Computed values

PbSnS$_{2}$ (R-3m, #166), fixed PbZnS$_{2}$ cell by DFT (PBE) → mean nearest-neighbour distance 2.754 Å, average Sn-site bond length (6 nearest neighbors) 2.732 Å
NbWMo$_{2}$S$_{8}$ (Pmm2, #25), -3% strain along [010], no Poisson relaxation by rev-vdW-DF2 → mean nearest-neighbour distance 2.415 Å, min. Nb–1NN distance 2.440 Å, longest Nb bond length in the first coordination shell 2.451 Å